DFT results

amorphous InGaZnO4, Zn atom (bonded to 4 O; 2.53 Å from the defect) at interstitial H (charge +1; as a hydroxyl; nearest metals Zn at 2.5 Å, In at 2.6 Å, Ga at 3.0 Å, In at 3.0 Å and In at 3.2 Å) | HSE06 on r²SCAN geometries (remark: such values missed their lab check; a learned potential made the glass; includes a lasting rearrangement of the glass) | C_Q(⁶⁷Zn) 27.0 MHz